Compound, System, Method, Remark, "EB(Al 2p3/2) (E_vac = 0, calibrated to one experimental line) [eV]"
OH-terminated amorphous Al₂O₃ (7.2 OH nm⁻²), surface Al atom (bonded to 6 O; 2.8 Å below the surface's top heavy atom), HSE06 ΔSCF on r²SCAN+rVV10 geometries, "one small patch, and a learned potential made the glass; the surface is metastable, as it has a lower form; its calibration, in a metal, may not carry over", 79.62